| compound | space group | system | functional | remark | result |
|---|---|---|---|---|---|
| Al₃Cu₂ | P-3m1 | isolated [10-10] wire in vacuum, 0.48 nm in diameter,, 9 atoms per unit cell, composition Al₅Cu₄, T = 300 K, transport along the wire axis | r²SCAN | not checked against measurements; partly reconstructed from the ideal cut | ballistic conductance at E − EF = -0.2 eV 2.23 G₀; ballistic conductance at E − EF = -0.1 eV 1.97 G₀; ballistic conductance at E − EF = +0.1 eV 2.01 G₀; ballistic conductance at E − EF = +0.2 eV 2.28 G₀ |
| Al₂Au | Fm-3m | isolated [110] wire in vacuum, 0.57 nm in diameter,, 6 atoms per unit cell, composition Al₄Au₂, T = 300 K, transport along the wire axis | r²SCAN | not checked against measurements; partly reconstructed from the ideal cut; magnetic here, unlike the bulk, perhaps spuriously; another spin state competes; gapped, so only thermal carriers conduct and the value is very unsure | ballistic conductance 0.156 G₀; specific ballistic conductance Gb/A 0.0473 ×10¹⁵ S/m²; area-normalized ballistic conductance relative to bulk 0.0665; bulk-normalized conductivity (CRTA, same τ as bulk) 0.0176 |